Computed values

| Crystal | Symmetry | Case | Functional | Defect formation enthalpy ΔH_f [eV] |
|---|---|---|---|---|
| BaSrCd4P4 | C2/m | neutral Cu interstitial, 30-atom cell, from the pure elements | SevenNet-0 (machine-learned potential) | 0.84 |